DFT results

formula & space group & theory & result \\
\hline
HfTi2S6 & C2/m & r²SCAN+D4 & calculated bandgap energy 0.50 eV \\
3R-MoSe2 & R3m & r²SCAN+rVV10 & min. optical phonon freq. 170 cm⁻¹; top of the phonon spectrum at Γ with the LO–TO correction applied 354 cm⁻¹ \\